Simulation summary

HSE06 gives IrHf$_2$Si$_2$ [C2/m] an electronic DOS in a window of about ±0.4 eV centered on the Fermi energy of 0.263 states/eV per atom.
r2SCAN+SOC predicts that a neutral Ta monovacancy ($\mathrm{v_{Ta}}$) (site 1 of 2) in MoVTa$_4$C$_4$ [P$\bar{1}$] (30-atom cell) has an electronic DOS in a window of about ±0.4 eV centered on the Fermi energy of 0.392 states/eV per atom.
GFN1-xTB (tight binding) predicts that Ta on the Nb site (TaNb) in MoWNb$_2$Se$_8$ [P$\bar{6}$m2] (1 in 6) (remark: doubtful: it relaxed to a cell whose proportions differ from the given one's by over 8%) has an electronic DOS in a window of about ±0.4 eV centered on the Fermi energy of 0.572 states/eV per atom.
WC gives LaRh3Ga2 [P6/mmm] an electronic DOS in a window of about ±0.4 eV centered on the Fermi energy of 0.525 states/eV per atom.